Computed values

## GeAs, isolated sheet
DFT-r2SCAN results
lattice parameter a: 3.770 Å
b-axis length: 21.91 Å
geometric thickness (center to center of the outermost atoms): 5.018 Å

## CrZn₂Te₃ (010) surface (Imm2, #44), 6.6 Å film
DFT-PBE results
γ_surf: 0.3 J m-2

## VW₂Si₆ (001) surface (Immm, #71), 4.8 Å film
DFT-PBEsol results
γ_surf: 3.0 J m-2

## orthorhombic PtSi
BLYP results
electronic DOS in a window of about ±0.2 eV centered on the Fermi energy: 0.223 states/eV per atom

## Sb₂S₃, isolated sheet
HSE06@PBE results
ionization energy: 5.9 eV

## GaAlN₂ (110) surface (P4/mmm, #123), 10.4 Å film
HSE06@PBE results
electron affinity χ: 3.3 eV

## InGa₂AlP₄ (Cm, #8)
DFT-r2SCAN results
calculated smallest direct gap: 1.527 eV

## TaNbMoWAs₈ (Cm, #8)
SCAN results
electronic DOS in a window of about ±0.4 eV centered on the Fermi energy: 0.310 states/eV per atom

## NaCrSe₂ (R-3m, #166), Mg_Cr, 14.3% Mg
r²SCAN+rVV10 results
remark: doubtful: the moment doesn't fit the electron count, so bands are partly filled on this k-mesh
total spin moment per cell: 17.25 μ_B
largest local magnetic moment (spin contribution): 2.934 μ_B

## WC-type MoN (P-6m2), (11-20) surface, 10.0 Å film
DFT-r2SCAN results
workfunction: 4.3 eV
measured: MoN (phase not stated): work function 5.33 eV (capacitor top electrode material)

## RhAl₃ (111) surface (Pm-3m, #221), 8.9 Å film
DFT (LDA) results
remark: doubtful: it includes the strain energy of another functional's geometry
γ_surf: 0.9 J m-2

## Ta2W2Mo (Fmm2), (010) surface, 6.8 Å film
DFT-PBEsol results
mean NN distance: 2.711 Å
film thickness (nucleus to nucleus): 4.619 Å
min. internuclear distance: 2.675 Å

## 2H-MoS2 (P63/mmc)
PBE0 results
calculated largest eigenvalue gap in the neighborhood of the Fermi level: 2.074 eV
calculated HOMO-LUMO energy gap ΔE_HL: 2.074 eV

## Ni4SiGe3 (Pm), neutral Ni vacancy (site 4 of 4), 32-atom cell
DFT-PBEsol results
avg. 1NN radial relaxation around the defect (+ outward, − inward): -0.041 Å
largest displacement magnitude among host-lattice atoms: 0.176 Å

## SrHf3O6 (R3m)
DFT-PBEsol results
electronic DOS in a window of about ±0.4 eV centered on the Fermi energy: 0.379 states/eV per atom

## SnGeTe₂ (010) surface (Cm, #8), 6.4 Å film
HSE06@PBE results
ionization energy: 4.6 eV

## Pb₂SSe (10-10) surface (R-3m, #166), 4.9 Å film
DFT-PBEsol results
mean NN distance: 2.774 Å
film thickness (nucleus to nucleus): 3.531 Å
min. internuclear distance: 2.677 Å

## Ta2WMoP4 (Cm), As substituting for P (next to 2 Mo and 4 Ta), 12.5% As
DFT-r2SCAN results
lattice parameter a: 8.683 Å
b-axis length: 3.290 Å
c: 8.659 Å
average distance from the impurity site to the 6 nearest atoms: 2.547 Å
change in average atomic volume: 1.343 %

## CuPt-ordered GaAlAs₂, Ga_As⁰ (next to 1 Al and 3 Ga), 64-atom cell, from the pure elements
DFT-r2SCAN results
remark: doubtful: it includes the strain energy of another functional's geometry
ΔE_f: 2.7 eV

## PbCdSSe (R3m, #160)
DFT-PBEsol results
harmonic mean of the directional hole effective masses: 0.559 m0

## Ge5SiP6 (Cm), sheet, 1 layer
PBE+D3(BJ) results
ionization energy: 5.7 eV

## Al₂In₂P₃As (Amm2, #38)
DFT-PBEsol results
mixing energy relative to In₄P₃As and Al₄P₃As in the Amm2 structure: 10.22 meV/atom

## Hf₂InC MAX phase (10-10) surface, 14.4 Å film
vdW-DF-cx results
workfunction: 3.2 eV

## rhombohedral Al₄C₃ (11-20) surface, 8.3 Å film
PBE+D3(BJ) results
remark: doubtful: it includes the strain energy of another functional's geometry
γ_surf: 2.2 J m-2

## In3P2Sb (I-4m2), neutral Sb-on-P antisite, 30-atom cell, from the pure elements
MACE-MPA-0 (machine-learned potential) results
ΔE_f: 0.3 eV

## K2NiF4-type Ba₂ZrO₄, V_Ba⁰, 35-atom cell, from the pure elements
PET-OMat-S (machine-learned potential) results
ΔE_f: 7.3 eV

## Al₃In (100) surface (I4/mmm, #139), 4.2 Å film
DFT-r2SCAN results
electronic DOS in a window of about ±0.2 eV centered on the Fermi energy: 0.565 states/eV per atom

## YScInN₃ (010) surface (Imm2, #44), 9.5 Å film
DFT-PBE results
γ_surf: 0.9 J m-2

## CsBe₂BO₃F₂ (R32, #155), P_O, 1 in 12
DFT-r2SCAN results
total spin moment per cell: 1 μ_B
largest local magnetic moment (spin contribution): 0.207 μ_B

## B₆C₃SeS₂, isolated sheet
r²SCAN+rVV10 results
remark: doubtful
electron affinity χ: 3.3 eV

## Fe3Ni, (111) film, about 8 Å thick, with Mo for the outermost Fe
DFT-PBEsol results
magnetic moment per atom: 0.5 μ_B/atom

## 4H-ZnS (P6₃mc, #186), V_Zn⁰ (site 1 of 2), under +1.6% of biaxial strain in the (0001) plane, 32-atom cell
DFT-PBEsol results
avg. 1NN radial relaxation around the defect (+ outward, − inward): -0.026 Å
largest displacement magnitude among host-lattice atoms: 0.080 Å